Formula & Symmetry & Functional & Magnetization M [μ_B/atom] \\
\hline
BaCaAu2Ge2 & P-3m1 & r²SCAN & 0.0 \\